Q: What does PBE0-D3(BJ) on r2SCAN+rVV10 geometries give for one CH4 molecule in densified a-SiO2 (remark: not checked against measurements; the glass is a bond-switching model)?
A: The incorporation energy at the lowest-energy site (relative to the isolated gas species, negative if bound, median of 5 supercells) is 0.07 eV.